Calculated properties

Calculations on K$_2$PdHg$_2$Cl$_8$ (C2/m, #12) with r2SCANh yield a computed lowest direct band-gap energy E$_{dir}$ of 2.988 eV.

With HSE06, we obtain for Mg2SnSi2O8 (C2/m) (on the lattice of Mg2SnGe2O8) a mean nearest-neighbour (NN) spacing of 1.889 Å and a ⟨d⟩ from the Si site to its 6 NNs of 1.851 Å.

With MS1, we obtain for NdCN2F (Cmcm) (remark: doubtful) a m$_e$* of 1.98 m_e.

With HSE06+D3(BJ), we obtain for VZr$_2$SSe$_5$ (Cm, #8) a computed electronic band gap of 0.00 eV.

With LDA, we obtain for MnAuSe$_4$ (P2/m, #10) (spins parallel) a density of states within about 0.4 eV of the Fermi energy of 0.429 states/eV per atom, a spin polarization near the Fermi level of -49.93 % and a largest atomic spin magnetic moment of 2.069 μ_B.

Calculations on CdO (Pm-3m) (at 3 GPa) with HSE06 yield a density of states within about 0.2 eV of the Fermi energy of 0.144 states/eV per atom.

With r²SCAN, we obtain for Ni$_2$SnSb (P-6m2, #187) (+1.5% biaxial strain in the (11-20) plane) an a-axis length of 3.966 Å, a c of 5.142 Å, a density of 8.615 g cm⁻³, a mean nearest-neighbour (NN) spacing of 2.573 Å, a shortest Sb–neighbor distance in the first coordination shell of 2.599 Å and a distance from antimony to the furthest atom in its first coordination sphere of 2.612 Å.

With OFR2, we obtain for BaRh2Sn (Pmmn) (remark: doubtful: it includes the strain energy of another functional's geometry) a formation energy from the elements of -0.41 eV per atom.

Calculations on NbCu$_6$Al$_5$ (Cmmm, #65) with SG4 yield a density of states within about 0.4 eV of the Fermi energy of 0.397 states/eV per atom.

Calculations on Hg$_4$ZnSeTe$_4$ (R3m, #160) (+0.5% uniaxial strain along [0001]) with Stillinger-Weber (force field) yield a volume of 31.5 Å³ per atom.

With rev-vdW-DF2, we obtain for Ti$_2$WB$_2$ (P4/mbm, #127) a computed electronic band gap of 0.00 eV.

With DD-r2SCANH, we obtain for InAl$_4$P$_4$As (I-4, #82) (on the lattice of GaAl4P4As) a computed electronic band gap of 2.43 eV.

Calculations on MnCdAl2 (I4/mmm) with HSE12s (remark: not the ground state; doubtful) yield a volume of 18.5 Å³ per atom.

Calculations on Ir$_4$CuAl$_3$ (Pmmm, #47) with HSE03 yield a computed electronic band gap of 0.00 eV.

Calculations on Ge$_3$SiC$_4$ (P-6m2, #187) (+1% uniaxial strain along [11-20]) with r2SCAN+rVV10 yield an a-axis length of 3.184 Å, a c of 13.76 Å, a density of 4.017 g cm⁻³, a mean nearest-neighbour (NN) spacing of 1.840 Å, a shortest Si–neighbor distance in the first coordination shell of 1.837 Å and a distance from silicon to the furthest atom in its first coordination sphere of 1.848 Å.

Calculations on CuZn$_2$GaTe$_4$ (I-42m, #121) with MACE-MPA-0 (machine-learned potential) yield a volume of 29.2 Å³ per atom.

With PET-OMat-S (machine-learned potential), we obtain for LaFeGa5 (P4/mmm) (remark: not the ground state) a formation energy from the elements of -0.37 eV per atom.

With PBEsol, we obtain for BaCaMnO$_4$ (I4mm, #107) (+1.5% uniaxial strain along [001]) a net magnetic moment μ of 0.00 μ_B/atom.

Calculations on AuAgCl$_6$ (P312, #149) (+2.25% biaxial strain in the (0001) plane) with PBEsol+D3 yield a computed electronic band gap of 0.39 eV.

Calculations on C12H4Cl4S4 (P21/c) with DD-RSH-CAM yield a computed lowest direct band-gap energy E$_{dir}$ of 4.458 eV.

With N12, we obtain for Ca$_4$GeTeSe$_4$ (I4/m, #87) a volume of 25.8 Å³ per atom.

With r2SCAN+D3(BJ), we obtain for Al6Se5S (P3m1) (at 2 GPa) a volume of 23.0 Å³ per atom.

Calculations on Sr2Au3AlGe4 (P-4m2) with LAK yield a density of states within about 0.2 eV of the Fermi energy of 0.282 states/eV per atom.

With PET-OMat-S (machine-learned potential), we obtain for V$_4$CrMn (P4/mmm, #123) a shear modulus (VRH average) of 59.02 GPa, a Young's modulus E in the Hill approximation of 161.5 GPa, an elastic stiffness c11 of 350.2 GPa, an elastic stiffness c12 of 134.3 GPa, an elastic stiffness c13 of 135.2 GPa and an elastic stiffness c33 of 331.2 GPa.